{"compound": "ordered Ga₀.₂₅Al₀.₇₅P", "space_group": "P4̄3m", "system": "tantalum substitutional on gallium, an ordered alloy", "method": "r2SCAN", "nearest-neighbor Ta-P distance (charge state +2) [Å]": 2.41, "off-center displacement of Ta (charge state +2) [Å]": 0.01, "nearest-neighbor Ta-P distance (charge state +1) [Å]": 2.44, "off-center displacement of Ta (charge state +1) [Å]": 0.01, "nearest-neighbor Ta-P distance (charge state 0) [Å]": 2.46, "off-center displacement of Ta (charge state 0) [Å]": 0.01}